Within DFT-r2SCAN, a regular As-As bond with added NH near the interface of Al2O3 on As-terminated GaAs(001) (1.0 Å into the GaAs from interface 1, the upper As-terminated (001) face of GaAs against Al2O3) (remark: one site in one model; shallow levels aren't counted; a lower structure may be missing; the passivant doesn't stay bonded at the defect; includes a wider rearrangement of the stack) is found to have a stable charge with the Fermi level at the VBM of GaAs of -1 e and a stable charge with the Fermi level at the CBM of GaAs of -2 e.